{"compound": "Cu", "space_group": "Fm-3m", "system": "F-H pair (F on Cu's site and interstitial H), 108-site supercell, 4.36 Å apart, sharing no host neighbours, H beside 6 Cu", "method": "RPBE on rescaled r²SCAN geometries", "remark": "not checked against measurements", "E_b (positive if bound) [eV]": -0.011}